First-principles data

When a titanium vacancy in antiferrodistortive strontium titanium oxide (charge -1, spin 1/2, about C1 symmetry, nucleus: Sr with 12 O at 2.50 to 2.94 Å, 2.5 Å from the atom with the most spin) is calculated with DD-PBE0 on HSE06 geometries (remark: this charge is never the stable one; the state is in doubt; some of the distortion may be the host's own; the sign means little, as η is near 1), the ⁸⁷Sr QCC (eQV_zz/h) is -21.8 MHz.